Simulation summary

Ba<sub>2</sub>SO (Pnnm, #58)
functional: HSE06 hybrid DFT
mixing energy relative to BaO and BaS in the P63/mmc structure: 105.8 meV/atom